Simulation summary

- rhombohedral PdPt3Se8 (R-3m), two-dimensional crystal, layer number N = 1: r²SCAN+D3(BJ) E_f -0.30 eV atom⁻¹
- monoclinic RuTa5 (C2/m), (100) surface, slab thickness = 19.4 Å: LDA WF 3.54 eV
- CoPt2Ni (R-3m), (11-20) surface, 5.3 Å film: PBEsol+DMFT max. long-lived d moment (PM state) 1.836 μB, maximum equal-time d-shell moment 2.003 μB
- monoclinic VMo3Se7Te (Cm), two-dimensional crystal, 2 layers thick: r²SCAN+D3(BJ) calculated bandgap energy 0.00 eV
- SrRuPb2O6 (P21/c): AM05 magnetization M 0.15 μB/atom
- triclinic HgAgF6 (P-1): r2SCAN density of electronic states g(E) within roughly 0.4 eV on either side of the Fermi level 0.227 states/eV per atom
- tetragonal InAu4Sc5 (P4/mmm): HSE06 density of electronic states g(E) within roughly 0.2 eV on either side of the Fermi level 0.464 states/eV per atom
- orthorhombic WCaSr2N4 (Pmn2_1), neutral N vacancy (site 1 of 3), calculated in a cell of 32 atoms: HISS calculated widest DOS gap near the Fermi level EF 1.642 eV, calculated HOMO-LUMO energy gap ΔEHL 1.094 eV, net spin magnetisation per cell 1 μB
- tetragonal W2NbVO10 (P4mm), neutral O vacancy (next to 1 Nb), calculated in a cell of 28 atoms: PBEsol density of electronic states g(E) within roughly 0.4 eV on either side of the Fermi level 0.331 states/eV per atom, spin polarisation of the electronic states near the Fermi level 13.15 %, maximum spin magnetic moment on a single atom 0.517 μB
- GeAs2Te4 (R-3m), Sb substituting for As, 1 in 8: rSCAN (remark: doubtful: it includes the strain energy of another functional's geometry) energy of substitution -0.28 eV
- monoclinic Rh7Ru5 (P2/m), substitutional Au on the Rh site (next to 5 Rh and 7 Ru), 1-in-14 replacement: r2SCAN energy of substitution 0.94 eV
- rhombohedral Sn2Si5C6Ge (R3m), substitutional B on the C site (site 6 of 6), 16.7% B doping: r2SCAN density of electronic states g(E) within roughly 0.4 eV on either side of the Fermi level 0.111 states/eV per atom
- tetragonal WRb2ClBr5 (I4mm): PBEsol average volume per atom 30.2 Å³ per atom
- tetragonal Al2CuAg3 (P4mm), (110) surface, slab thickness = 6.4 Å: r2SCAN average nearest-neighbour interatomic distance 2.627 Å, geometric slab thickness excluding atomic radii 4.454 Å, shortest interatomic contact 2.435 Å
- cubic Al2CuNi (Fm-3m), (110) surface, slab thickness = 4.1 Å: HSE06 WF 4.78 eV
- tetragonal RuLaGe3 (I4mm), (100) surface, slab thickness = 8.8 Å: BLYP (remark: doubtful: it includes the strain energy of another functional's geometry) specific surface energy 0.65 J/m²